| crystal | symmetry | case | method | remark | result |
|---|---|---|---|---|---|
| niobium monocarbide | Fm-3m | vacancy-mediated migration of tantalum, substituting for Nb, as a complex with a vacant Nb site | PBEsol on r2SCAN geometries | not checked against measurements; the ideal crystal is unstable in this method; activation energies built on it missed their lab check | activation energy for migration in three dimensions 5.54 eV; highest saddle-point energy for solute jumps, relative to the most stable solute–vacancy pair 5.54 eV |
| rhodium silicide | Pnma | vacancy-mediated migration of iron, at a Rh lattice site with a paired Rh vacancy, cell axes ordered b < a < c | RPBE on r2SCAN geometries | not checked against measurements; an upper bound; activation energies built on it missed their lab check | energy barrier for migration parallel to [010] 2.43 eV; upper estimate of the hopping barrier for two-dimensional migration within the (001) plane 2.56 eV; upper bound on the 3D migration barrier 2.96 eV; highest saddle-point energy for solute jumps, relative to the most stable solute–vacancy pair 2.37 eV |
| TiN | Fm-3m | Cd migration by the vacancy mechanism, on Ti's site, paired with a vacancy of Ti | r²SCAN | not checked against measurements; activation energies built on it missed their lab check | activation energy for migration in three dimensions 3.55 eV; highest saddle-point energy for solute jumps, relative to the most stable solute–vacancy pair 1.28 eV |
| NbB2 | P6/mmm | Sb migration by the interstitial mechanism | RPBE on r2SCAN geometries | not checked against measurements | migration barrier within the (001) plane 1.80 eV; upper bound on the 3D migration barrier 4.20 eV; solution energy at the highest saddle point, relative to bulk Sb 15.21 eV; ΔE (true interstitial − most stable form, on a host atom's site) 0.27 eV; interstitial migration energy E_m along a path that never takes a substitutional site 4.18 eV |
| niobium trialuminide | I4/mmm | vacancy-mediated migration of potassium, substituting for Al, as a complex with a vacant Al site | PBEsol on r2SCAN geometries | not checked against measurements; an upper bound; activation energies built on it missed their lab check | migration barrier within the (001) plane 1.89 eV; upper bound on the 3D migration barrier 2.41 eV; highest saddle-point energy for solute jumps, relative to the most stable solute–vacancy pair 1.18 eV |
| Ti2AlN | P63/mmc | Sb migration by the interstitial mechanism | PBEsol on r2SCAN geometries | not checked against measurements | migration barrier within the (001) plane 1.38 eV; upper bound on the 3D migration barrier 9.22 eV; solution energy at the highest saddle point, relative to bulk Sb 3.52 eV; ΔE (true interstitial − most stable form, on a host atom's site) 1.31 eV; interstitial migration energy E_m along a path that never takes a substitutional site 11.26 eV |
| NbN | P-6m2 | Ti migration by the interstitial mechanism | PBEsol on r2SCAN geometries | not checked against measurements; a lower path may be missing | energy barrier for migration parallel to [001] 1.43 eV; upper bound on the 3D migration barrier 1.78 eV; solution energy at the highest saddle point, relative to bulk Ti 10.94 eV |
| diffusion of the interstitial C along the coincidence interface of Al3Sc(111) with Ru(0001) | - | CSL-type match of 3:13 surface cells, in-plane rotation 16.1°, Ru strain 2.7% and 2.7% | r²SCAN | this method missed its lab check; an idealized interface | migration activation energy E_a,m parallel to [10-1] 1.55 eV; migration activation energy E_a,m parallel to [-12-1] 1.55 eV; lowest-direction migration energy relative to bulk -0.42 eV; migration barrier in the easiest direction minus the bulk's, plus the segregation energy -0.95 eV |
| ruthenium monosilicide | Pm-3m | vacancy-mediated migration of yttrium, substituting for Ru, as a complex with a vacant Ru site | optB86b-vdW on r2SCAN geometries | not checked against measurements; an upper bound; activation energies built on it missed their lab check | activation energy for migration in three dimensions 3.12 eV; highest saddle-point energy for solute jumps, relative to the most stable solute–vacancy pair 2.01 eV |
| diffusion of the pair of substitutional Sb and a vacancy on Si sites along the coincidence interface of tetragonal MoSi2(110) with Ti-terminated TiN(111) | - | 4:9 lattice match, 0.1° rotation, strains of 0.9% and 0.6% in TiN | RPBE | the same calculation in r2SCAN missed its lab check; an idealized interface | migration activation energy E_a,m parallel to [-111] 2.37 eV; in-plane migration barrier perpendicular to [-111] 2.37 eV; lowest-direction migration energy relative to bulk 1.49 eV; migration barrier in the easiest direction minus the bulk's, plus the segregation energy 0.29 eV |
| diffusion of the pair of substitutional S and a vacancy on Al sites along the coincidence interface of Al3Sc(111) with Ti(0001) | - | matched at 1:4 surface cells, rotated by 0°, Ti strained by -1.6% and -1.6% | r²SCAN | this method missed its lab check; an idealized interface | migration activation energy E_a,m parallel to [10-1] 1.50 eV; migration activation energy E_a,m parallel to [-12-1] 1.50 eV; lowest-direction migration energy relative to bulk 0.09 eV; migration barrier in the easiest direction minus the bulk's, plus the segregation energy -0.86 eV |
| tantalum | Im-3m | vacancy-mediated migration of cadmium, substituting for Ta, as a complex with a vacant Ta site | optB86b-vdW on r2SCAN geometries | not checked against measurements | activation energy for migration in three dimensions 0.90 eV; highest saddle-point energy for solute jumps, relative to the most stable solute–vacancy pair 0.67 eV; impurity–vacancy binding energy (positive if attractive) 0.29 eV |